Calculated properties

Calculations on the (100) tetragonal Ca-La-Zn compound CaLaZn surface [I4mm, no. 107] (9.0 Å film) with r²SCAN yield a work function of 3.02 eV.

Calculations on the (100) tetragonal ordered Hf₀.₅Zr₀.₅TaSi surface [I4mm, no. 107] (7.6 Å film) with rev-vdW-DF2 yield a work function of 4.38 eV.

Calculations on the (110) cubic Sr-La-Ag-In compound SrLaAgIn surface [F4̄3m, no. 216] (5.5 Å film) with HSE06 yield a work function of 2.92 eV.

Calculations on the (10-10) surface of Ti6Pb2O [P-3m1] (10.3 Å film) with PBEsol yield a work function of 4.08 eV.